First-principles data

formula, symmetry, system, experiment, theory, remark, me* [m0]
SnGeS2Se2, "Cm, no. 8", -1% biaxial strain in the (100) plane, -, rev-vdW-DF2, doubtful: the gap is so narrow that the bands may be inverted, 0.32
VZnAgO4, "I-4, no. 82", -, -, DFT-r2SCAN, -, 1.48
Sr2AlNbO6, Fm-3m, +1.5% biaxial strain in the (111) plane, -, HISS, doubtful: the result may have an error that comes from the set-up or the analysis, 0.89
Sc2GeTe, "I-42d, no. 122", -, -, DFT-PBEsol, doubtful, 1.10
In5Gd3O12, "Ia-3d, no. 230", -, -, DFT-r2SCAN, -, 0.29
BaSnF6 (barium hexafluorostannate), "Fm-3m, no. 225", +1.6% biaxial strain in the (111) plane, -, DFT-PBEsol, -, 0.73
Zn2P2O7 (zinc pyrophosphate), "P21/c, no. 14", -, -, r2SCAN+D3(BJ)-ATM, -, 0.43
C4F6, "R-3m, no. 166", -, -, HSE06+D3(BJ), doubtful, 4.27
Al2Mg3P4, "C2/c, no. 15", -, -, DFT-r2SCAN, -, 0.34
MgGa2O4 (magnesium gallate), "Pnma, no. 62", +1.12% shear strain between [100] and [010], -, DFT-PBEsol, -, 0.26
33R-silicon carbide, "R3m, no. 160", at 8 GPa, "SiC (6H, P63mc) at ambient pressure: electron mass = 0.69 m_e", GFN1-xTB (tight binding), -, 0.57
CAtN, R3m, on the lattice of CIN, -, TASK, doubtful, 0.80